DFT results

Compound  System  Functional  Remark  In 3d core-level binding energy shift relative to the In average in the defect-free film [eV]
amorphous In-Ga-Zn oxide (In:Ga:Zn = 3:1:1)  In atom (with a share of the trapped electrons; neighbours O at 2.21, 2.27, 2.40 and 2.50 Å; nearest metal Zn at 2.63 Å; 2.54 Å from the defect) at interstitial H (charge -1; as a hydroxyl; nearest metals In at 2.5 Å, Zn at 2.7 Å, In at 2.7 Å, In at 2.8 Å and Zn at 3.1 Å)  HSE06 ΔSCF on r²SCAN geometries  not checked against measurements; a learned potential made the glass; it may ionize in a larger cell; metals trap two of the electrons, and in HSE06 such forms are almost never as stable as charge +1; without the cell's charged background, about 0.2 eV higher per unit of positive charge  -0.62